DFT results

Compound  System  Theory  Remark  ⁷¹Ga quadrupolar coupling constant C_Q [MHz]  Electric field gradient asymmetry parameter
amorphous InGaZnO4 of low density (5.53 g/cm³)  Ga atom (bonded to 4 O; 2.70 Å from the defect) at interstitial H (charge -1; as a hydroxyl; nearest metals Zn at 2.5 Å, Zn at 2.5 Å, In at 2.6 Å, Ga at 2.7 Å and Ga at 2.9 Å)  r2SCAN  such values missed their lab check; a learned potential made the glass; metals trap two of the electrons, and in HSE06 such forms are almost never as stable as charge +1  -9.9  0.38